{"formula": "Zn2Ba3P4", "sg": "C2/m, monoclinic", "xc": "r2SCAN+rVV10", "mean phonon frequency [cm-1]": 159, "Debye temperature of the mean phonon frequency [K]": 305, "widest phonon gap [cm-1]": 117, "zero point energy [meV/atom]": 29.5, "isochoric specific heat at 298 K [J/(g K)]": 0.317}
{"formula": "PdNiCsF5", "sg": "Imma, orthorhombic", "xc": "r2SCAN+U", "mean phonon frequency (Cs) [cm-1]": 61, "mean phonon frequency (Ni) [cm-1]": 230, "mean phonon frequency (Pd) [cm-1]": 191, "mean phonon frequency (F) [cm-1]": 295}
{"formula": "AlIrRuHf", "sg": "F-43m, cubic", "xc": "r2SCAN meta-GGA", "mean phonon frequency (Hf) [cm-1]": 154, "mean phonon frequency (Ru) [cm-1]": 193, "mean phonon frequency (Ir) [cm-1]": 140, "mean phonon frequency (Al) [cm-1]": 287}
{"formula": "LiBF4", "sg": "P3121, trigonal", "xc": "r2SCAN meta-GGA", "mean phonon frequency (Li) [cm-1]": 410, "mean phonon frequency (B) [cm-1]": 912, "mean phonon frequency (F) [cm-1]": 348}
{"formula": "Sc2P3N7", "sg": "P-421m", "xc": "r2SCAN meta-GGA", "mean phonon frequency (Sc) [cm-1]": 242, "mean phonon frequency (P) [cm-1]": 585, "mean phonon frequency (N) [cm-1]": 639}
{"formula": "TlSb3F18", "sg": "P-3, trigonal", "xc": "r2SCAN+rVV10", "mean phonon frequency (Tl) [cm-1]": 117, "mean phonon frequency (Sb) [cm-1]": 240, "mean phonon frequency (F) [cm-1]": 322}
{"formula": "Cd2HgTe3", "sg": "Cc, monoclinic", "xc": "r2SCAN+rVV10", "mean phonon frequency (Hg) [cm-1]": 59, "mean phonon frequency (Cd) [cm-1]": 94, "mean phonon frequency (Te) [cm-1]": 108}
{"formula": "BaCoP2O8", "sg": "R-3, rhombohedral", "xc": "r2SCAN+U", "mean phonon frequency (Ba) [cm-1]": 84, "mean phonon frequency (Co) [cm-1]": 348, "mean phonon frequency (P) [cm-1]": 611, "mean phonon frequency (O) [cm-1]": 509}
{"formula": "Cr2CdSe4 spinel", "xc": "r2SCAN meta-GGA", "mean phonon frequency (Cd) [cm-1]": 106, "mean phonon frequency (Cr) [cm-1]": 222, "mean phonon frequency (Se) [cm-1]": 159}
{"formula": "Ba2SrAl2As4", "sg": "C2/m", "xc": "r2SCAN+rVV10", "mean phonon frequency (Ba) [cm-1]": 78, "mean phonon frequency (Sr) [cm-1]": 125, "mean phonon frequency (Al) [cm-1]": 266, "mean phonon frequency (As) [cm-1]": 143}
{"formula": "CaSr2BaTe4", "sg": "P2/m, monoclinic", "xc": "r2SCAN+rVV10", "mean phonon frequency (Ba) [cm-1]": 92, "mean phonon frequency (Sr) [cm-1]": 105, "mean phonon frequency (Ca) [cm-1]": 134, "mean phonon frequency (Te) [cm-1]": 88}
{"formula": "CaZnSiO4·H2O", "sg": "Cc, monoclinic", "xc": "r2SCAN meta-GGA", "mean phonon frequency (Ca) [cm-1]": 225, "mean phonon frequency (Zn) [cm-1]": 189, "mean phonon frequency (H) [cm-1]": 1683, "mean phonon frequency (Si) [cm-1]": 585, "mean phonon frequency (O) [cm-1]": 466}
{"formula": "V4SiTe4S4", "sg": "F-43m", "xc": "r2SCAN meta-GGA", "mean phonon frequency [cm-1]": 206, "Debye temperature of the mean phonon frequency [K]": 396, "widest phonon gap [cm-1]": 48, "zero point energy [meV/atom]": 38.4, "isochoric specific heat at 298 K [J/(g K)]": 0.337}
{"formula": "collinsite (Ca2Mg(PO4)2·2H2O)", "xc": "r2SCAN meta-GGA", "mean phonon frequency (Ca) [cm-1]": 201, "mean phonon frequency (Mg) [cm-1]": 322, "mean phonon frequency (H) [cm-1]": 1683, "mean phonon frequency (P) [cm-1]": 640, "mean phonon frequency (O) [cm-1]": 496}
{"formula": "HgP2", "sg": "Pna21, orthorhombic", "xc": "r2SCAN meta-GGA", "mean phonon frequency (Hg) [cm-1]": 63, "mean phonon frequency (P) [cm-1]": 301}
{"formula": "Ca2AuBi", "sg": "Fm-3m", "xc": "r2SCAN+rVV10", "mean phonon frequency (Ca) [cm-1]": 151, "mean phonon frequency (Au) [cm-1]": 32, "mean phonon frequency (Bi) [cm-1]": 70}
{"formula": "CuGa5O8", "sg": "F-43m", "xc": "r2SCAN meta-GGA", "mean phonon frequency (Cu) [cm-1]": 124, "mean phonon frequency (Ga) [cm-1]": 231, "mean phonon frequency (O) [cm-1]": 468}
{"formula": "MgPbF6", "sg": "R-3, rhombohedral", "xc": "r2SCAN meta-GGA", "mean phonon frequency (Pb) [cm-1]": 141, "mean phonon frequency (Mg) [cm-1]": 336, "mean phonon frequency (F) [cm-1]": 288}
{"formula": "FeY2SbO7", "sg": "Imma, orthorhombic", "xc": "r2SCAN+U", "mean phonon frequency (Y) [cm-1]": 167, "mean phonon frequency (Fe) [cm-1]": 246, "mean phonon frequency (Sb) [cm-1]": 252, "mean phonon frequency (O) [cm-1]": 438}
{"formula": "MgZr(PO4)2·4H2O", "sg": "P-1, triclinic", "xc": "r2SCAN meta-GGA", "mean phonon frequency (Mg) [cm-1]": 325, "mean phonon frequency (Zr) [cm-1]": 231, "mean phonon frequency (H) [cm-1]": 1682, "mean phonon frequency (P) [cm-1]": 650, "mean phonon frequency (O) [cm-1]": 471}
{"formula": "V3B4", "sg": "Immm, orthorhombic", "xc": "r2SCAN meta-GGA", "mean phonon frequency (V) [cm-1]": 310, "mean phonon frequency (B) [cm-1]": 655}
{"formula": "UCrO4", "sg": "Pbcn, orthorhombic", "xc": "r2SCAN+U", "mean phonon frequency (Cr) [cm-1]": 318, "mean phonon frequency (U) [cm-1]": 144, "mean phonon frequency (O) [cm-1]": 412}
{"formula": "Ni3B", "sg": "Cmcm", "xc": "r2SCAN meta-GGA", "mean phonon frequency (Ni) [cm-1]": 211, "mean phonon frequency (B) [cm-1]": 486}
{"formula": "AlCsO2", "sg": "Fd-3m, cubic", "xc": "r2SCAN meta-GGA", "mean phonon frequency (Cs) [cm-1]": 76, "mean phonon frequency (Al) [cm-1]": 488, "mean phonon frequency (O) [cm-1]": 417}